First-principles data

half-Heusler LuNiBi
functional: DFT-r2SCAN
shear modulus of elasticity: 58.6 GPa
modulus of elasticity: 145 GPa
Poisson ratio (ν): 0.24
density: 11.5 g/cm^3
incompressibility K: 93.3 GPa
A_U: 0.09

VOCl (Pmmn)
functional: r²SCAN+U+rVV10
shear modulus of elasticity: 29.3 GPa
modulus of elasticity: 72.0 GPa
Poisson ratio (ν): 0.23
density: 3.46 g/cm^3
incompressibility K: 31.2 GPa
A_U: 4.1
expt.: density = 3.45 g/cm³ (TiOCl type, single crystal, calculated from lattice constants, X-ray)

tetragonal Ta5NbPt2 (P-4m2)
functional: DFT-r2SCAN
shear modulus of elasticity: 106 GPa
modulus of elasticity: 276 GPa
Poisson ratio (ν): 0.30
density: 16.7 g/cm^3
incompressibility K: 236 GPa
A_U: 0.68

HoNiSn (P-62m)
functional: DFT-r2SCAN
shear modulus of elasticity: 60.0 GPa
modulus of elasticity: 151 GPa
Poisson ratio (ν): 0.26
density: 9.74 g/cm^3
incompressibility K: 105 GPa
A_U: 0.34

tetragonal Nb3Ru4Cu (I4/mmm)
functional: DFT-r2SCAN
shear modulus of elasticity: 104 GPa
modulus of elasticity: 273 GPa
Poisson ratio (ν): 0.31
density: 10.3 g/cm^3
incompressibility K: 245 GPa
A_U: 0.04

orthorhombic TmCd3 (Cmcm)
functional: DFT-r2SCAN
shear modulus of elasticity: 30.6 GPa
modulus of elasticity: 79.5 GPa
Poisson ratio (ν): 0.30
density: 9.28 g/cm^3
incompressibility K: 65.3 GPa
A_U: 0.77

Bi6O5F8 (P1)
functional: DFT-r2SCAN
shear modulus of elasticity: 36.3 GPa
modulus of elasticity: 91.1 GPa
Poisson ratio (ν): 0.25
density: 8.71 g/cm^3
incompressibility K: 59.6 GPa
A_U: 0.25

rhombohedral Y2Ni3Si (R-3m)
functional: DFT-r2SCAN
shear modulus of elasticity: 60.0 GPa
modulus of elasticity: 156 GPa
Poisson ratio (ν): 0.30
density: 6.84 g/cm^3
incompressibility K: 127 GPa
A_U: 0.46

cubic Ta6NbAl (Pm-3)
functional: DFT-r2SCAN
shear modulus of elasticity: 73.0 GPa
modulus of elasticity: 194 GPa
Poisson ratio (ν): 0.33
density: 14 g/cm^3
incompressibility K: 192 GPa
A_U: 0.03

monoclinic Ca6AsP2I3 (C2/m)
functional: r²SCAN+rVV10
shear modulus of elasticity: 24.4 GPa
modulus of elasticity: 60.0 GPa
Poisson ratio (ν): 0.23
density: 3.54 g/cm^3
incompressibility K: 36.9 GPa
A_U: 0.21

trigonal Y3Bi2Sb (P-3m1)
functional: r²SCAN+rVV10
shear modulus of elasticity: 38.3 GPa
modulus of elasticity: 95.3 GPa
Poisson ratio (ν): 0.24
density: 7.30 g/cm^3
incompressibility K: 62.3 GPa
A_U: 1.1

rhombohedral Y3In4 (R-3)
functional: DFT-r2SCAN
shear modulus of elasticity: 20.9 GPa
modulus of elasticity: 56.4 GPa
Poisson ratio (ν): 0.35
density: 6.58 g/cm^3
incompressibility K: 60.7 GPa
A_U: 2.0

tetragonal Y3ScPd12 (P4/mmm)
functional: DFT-r2SCAN
shear modulus of elasticity: 58.5 GPa
modulus of elasticity: 154 GPa
Poisson ratio (ν): 0.32
density: 9.81 g/cm^3
incompressibility K: 142 GPa
A_U: 0.42

orthorhombic V4WAl (Cmmm)
functional: DFT-r2SCAN
shear modulus of elasticity: 80.2 GPa
modulus of elasticity: 209 GPa
Poisson ratio (ν): 0.30
density: 8.16 g/cm^3
incompressibility K: 177 GPa
A_U: 0.20

tetragonal Sc5Al2As (I4/mcm)
functional: DFT-r2SCAN
shear modulus of elasticity: 47.7 GPa
modulus of elasticity: 118 GPa
Poisson ratio (ν): 0.23
density: 3.57 g/cm^3
incompressibility K: 73.6 GPa
A_U: 0.79

Mg5AuIn4 (P4/mmm)
functional: DFT-r2SCAN
shear modulus of elasticity: 15.5 GPa
modulus of elasticity: 42.1 GPa
Poisson ratio (ν): 0.36
density: 5.94 g/cm^3
incompressibility K: 51.3 GPa
A_U: 1.5